Computed values

formula  symmetry  system  method  remark  result
Co<sub>2</sub>TaV<sub>3</sub>  Fmm2  -  SOGGA11  -  formation energy -0.14 eV per atom
ordered IrIn<sub>0.2</sub>Al<sub>0.8</sub>  P4/mmm  Tl substitutional on In, 1 in 4  GGA-PBEsol  -  density of states within about 0.4 eV of the Fermi level 0.226 states/eV per atom
Br<sub>4</sub>F<sub>2</sub>OsRb<sub>2</sub>  C2/m  Ta substitutional on Os, 1 in 4  CAM-B3LYP  doubtful  theoretical widest gap near the Fermi level 4.220 eV
BeCu<sub>2</sub>GeS<sub>4</sub>  C2  -  PBEsol+U  -  hole mass (harmonic mean over directions) 0.437 m_e